Computed values

According to PBEsol, Se_O in alpha-Al2O3 (neutral) has an on-site force constant of Se along the softest direction of 12.0 eV/Å², an on-site force constant of Se along the intermediate principal axis of 29.8 eV/Å² and a largest eigenvalue of the on-site force-constant matrix of Se of 41.3 eV/Å². According to HSE06, Se_As in zinc-blende AlAs in F-43m, No. 216 (charge +1) has a direction-independent on-site spring constant k of selenium of 7.6 eV/Å². At the r2SCAN level, Se_Si in diamond cubic Si (charge +1, 1 unpaired electron) shows an on-site force constant of Se along the softest direction of 6.4 eV/Å², an on-site force constant of Se along the intermediate principal axis of 6.4 eV/Å² and a largest eigenvalue of the on-site force-constant matrix of Se of 7.5 eV/Å². According to HSE06, Se_O in rhombohedral GaInZnO4 in R3m, No. 160 (ordered model, (1 Ga + 3 Zn)-coordinated O site, neutral) (remark: its small supercell probably lowers the symmetry) has an on-site force constant of Se along the softest direction of 13.7 eV/Å², an on-site force constant of Se along the intermediate principal axis of 15.0 eV/Å² and a largest eigenvalue of the on-site force-constant matrix of Se of 15.0 eV/Å². At the PBEsol level, Se_P in ZB InP (charge +1) shows a direction-independent on-site spring constant k of selenium of 6.7 eV/Å². At the HSE06 level, Se on O's site in β-Ga2O3 in C2/m (threefold (two octahedral Ga neighbors) O site, neutral) shows an on-site force constant of Se along the softest direction of 11.8 eV/Å², an on-site force constant of Se along the intermediate principal axis of 14.1 eV/Å² and a largest eigenvalue of the on-site force-constant matrix of Se of 23.5 eV/Å². According to HSE06, Se_N in wurtzite AlN in P63mc, No. 186 (charge -1) has an on-site force constant of Se along the softest direction of 15.8 eV/Å², an on-site force constant of Se along the intermediate principal axis of 19.1 eV/Å² and a largest eigenvalue of the on-site force-constant matrix of Se of 19.5 eV/Å². At the r2SCAN level, Se_N in β-Si3N4 in P63/m, No. 176 (2c (on the threefold axis) N site, charge +1) shows an on-site force constant of Se along the softest direction of 7.0 eV/Å², an on-site force constant of Se along the intermediate principal axis of 30.5 eV/Å² and a largest eigenvalue of the on-site force-constant matrix of Se of 30.5 eV/Å². At the r2SCAN level, Se_O in rock-salt MgO (neutral) shows a direction-independent on-site spring constant k of selenium of 23.8 eV/Å².